First-principles data

| Crystal | Symmetry | Case | Method | Remark | Result |
|---|---|---|---|---|---|
| CuAsSe | Pnma | Ge substituting for As, 1 in 8 | GGA-PBEsol | - | D(E) averaged from about 0.4 eV below to about 0.4 eV above E<sub>F</sub> 0.198 states/eV per atom |
| Mg<sub>2</sub>Mo<sub>3</sub>O<sub>8</sub> | #186 | point defect Fe<sub>Mg</sub> (4-fold site), 1 out of 4 | GGA-PBEsol | doubtful: this method may have relaxed the cell to another structure than the given one | D(E) averaged from about 0.4 eV below to about 0.4 eV above E<sub>F</sub> 0.230 states/eV per atom; degree of spin polarisation around E<sub>F</sub> -45.00 %; maximum atom-resolved spin moment 3.339 μ_B |